When magnesium hafnium oxide (MgHf3O4) [Pm-3m] is calculated with SCAN, the density of states within about 0.2 eV of the Fermi energy is 0.516 states/eV per atom.
When Mg7Ga intermetallic [P-6m2] is calculated with r²SCAN, the bulk resistivity at room temperature is 11.6 uOhm cm.
When Mo3Ru [P2/m] (on the lattice of Mo3Ag) is calculated with r²SCAN+SOC, the density of states within about 0.2 eV of the Fermi energy is 1.121 states/eV per atom and the Fermi-surface average of v_F is 3.859 10⁵ m/s.
We ran r²SCAN on CdZn3SeTeS2 [Amm2] and found that its m_h* (harmonic average over directions) is 0.302 mₑ, its highest Γ-point phonon frequency of the simulation cell is 291.4 cm-1 and its E_mix (ref. CdZn3SeTe3 and CdZn3SeS3, both Amm2) is 5.315 meV/atom.
We ran SevenNet-l3i5 (machine-learned potential) on Ba3GeO5 [P-43m] and found that its lowest zone-center optical phonon frequency (negative if imaginary) is 57.62 cm-1.
When MnAlSn [I4mm] is calculated with PET-OMat-S (machine-learned potential) (remark: without LO-TO splitting), the ω_max(Γ) is 345 cm-1.
When CdSbP [C2] is calculated with PET-MAD-S 1.6 (machine-learned potential) (remark: without LO-TO splitting), the ω_max(Γ) is 412 cm-1.
We ran GGA-PBEsol on ordered K0.5Na0.5TlI2 [P2/m] (-3% uniaxial deformation along [100]) and found that its lowest zone-center optical phonon frequency (negative if imaginary) is 19.19 cm-1, its mean electronic dielectric constant ε_∞ is 4.413 and its long-wavelength refractive index n_∞ averaged over polarisation directions is 2.101.